DFT results

We ran MACE-MPA-0 (machine-learned potential) on MnBeSeTe (space group P3m1) and found that its E_form is -0.3 eV per atom.
When Ca4MgTe5 (space group R-3m) is calculated with r2SCAN, the E_form is -1.7 eV per atom.
When YAgTe2 (space group C2/m) is calculated with LAK, the E_form is -1.0 eV per atom.
When cubic MnSi (manganese monosilicide) (space group Pm-3m) is calculated with revTPSS, the E_form is -0.5 eV per atom. In experiments on MnSi (P213), the formation enthalpy is -14.48 kcal/mol, or -0.314 eV/atom (298 K).